First-principles data

Calculations on a parallel bilayer of BN sliding from Ab Bc to Ab Ca stacking (at -2% biaxial strain, sites lettered from the bottom, anions in capitals) with LDA (remark: not checked against measurements; the LDA lacks long-range dispersion) yield an interlayer binding energy E_b of 10.40 meV/Å².
With ωB97M-V//ωB97X-D3(BJ), we obtain for the gas-phase dissociation BH2(OMe)⁺ → BH2⁺ + OCH3 (remark: not checked against measurements) a reaction energy for dissociation at 0 K of 3.88 eV.
Calculations on a single arsenic atom substituted into the ruthenium lattice 3.0 Å beneath the (10-10) face with BEEF-vdW on rescaled rev-vdW-DF2 geometries (remark: the same calculation in rev-vdW-DF2 missed its lab check on pure metals) yield a ΔE for host + AsH3(g) → host with As in place of one Ru + 3/2 H2(g) + Ru(s) of 0.31 eV and a ΔE_seg (this site minus the equivalent site at 4.6 Å depth) of 0.19 eV.
With r²SCAN+rVV10, we obtain for thiophene adsorbed on hydroxylated α-Al2O3(0001), with 15.3 bridging OH per nm² (molecularly adsorbed at 0.73 per nm²) a nearest nonbonded approach of adsorbate C to surface H of 2.39 Å.
Calculations on a nitrogen-vacancy complex (V_{Si}–N_{Si}) in elemental silicon-I (charge 0, spin 1/2, about Cs symmetry, nucleus: Si with 3 Si at 2.33 to 2.34 Å, with the most spin) with PBEsol on HSE06 geometries (remark: the isotropic part lacks core polarization) yield a ²⁹Si isotropic hf coupling (A_xx + A_yy + A_zz)/3 of -222 MHz and a ²⁹Si dipolar hyperfine coupling T (A∥ = a_iso + 2T) of -42.3 MHz.
With rev-vdW-DF2, we obtain for CH3CH2CH2CH2* → CH3CH2CH2CH* + H* on the Si-terminated CoSi2(111) surface (remark: not checked against measurements) an energy of reaction with all species adsorbed separately of 0.21 eV.
Calculations on Gd-doped polar orthorhombic HfO2 (Pca2₁) with Gd on 6.25% of cation sites and charge-compensating vacancies on 1.56% of O sites ((111) film, +2% biaxial strain, Hf30Gd2O63 SQS cell, single domain, axis 1 = long axis, axis 3 ∥ P (fluorite reference)) with r²SCAN+rVV10 (remark: not checked against measurements) yield a piezoelectric strain coefficient d33,f of a clamped thin film, normal to the film plane of -0.53 pm/V.
Calculations on the reaction HfCl4 → HfCl3* + Cl* at a full inhibitor layer of 1,2-ethanedithiol (bound by ethanedithiol → C2H4* + 2 S* + H2; 2.0 per nm²) on clean W(110) (1.48 nm² slab cell, gas phase at 10 Pa) with transition-state theory on rev-vdW-DF2//r²SCAN+rVV10 (remark: not checked against measurements; an unconfirmed saddle; the inhibitors move aside, over an unknown barrier; the product can fall back, so it assumes a further step that takes 1 s; with estimated vibrations) yield a log10(r_net / s⁻¹) per site at 150 °C, competing reactions neglected of -4.4, a log10(r_net / s⁻¹) per site at 250 °C, competing reactions neglected of -6.3 and a log10(r_net / s⁻¹) per site at 350 °C, competing reactions neglected of -7.5.
With transition-state theory on rev-vdW-DF2//r²SCAN+rVV10, we obtain for MoO2Cl2 adsorbed on a full inhibitor layer of acetylacetone (enol) (bound by Hacac + NH2* → C5H7O2* + NH3; 3.4 per nm²) on amorphous Si3N4 with 4.3 NH2 and 4.3 NH per nm² (1.16 nm² cell, gas at 10 Pa) (remark: not checked against measurements; one patch of a glass that a learned potential made; the slab has a lower form; with estimated vibrations) a log10 θ_mol,eq (fractional, non-reactive) at 400 °C of -7.9.
Calculations on CH2CNHCH/CoSi(100) with mixed Co/Si termination with r²SCAN+rVV10//rev-vdW-DF2 (remark: the same calculation in rev-vdW-DF2 missed its lab check; the slab's lower magnetic state isn't used) yield a ΔE_f (vs. CH4(g), NH3(g), H2(g)) of 3.74 eV.
Calculations on the reaction Ta(CH3)* → Ta* + CH3* on Al-terminated Al3Ta(110) with r²SCAN+rVV10//rev-vdW-DF2 (remark: the same calculation in rev-vdW-DF2 missed its lab check) yield an activation energy from the adsorbed reactant of 1.03 eV.
Calculations on the dissociation of adsorbed CH2NH into adsorbed CH2N and H on Mo(321) with r²SCAN+rVV10//rev-vdW-DF2 (remark: the same calculation in rev-vdW-DF2 missed its lab check) yield an activation energy from the adsorbed reactant of 0.96 eV and a transition-state level on the energy profile, with the gas-phase reactant as zero of -2.01 eV.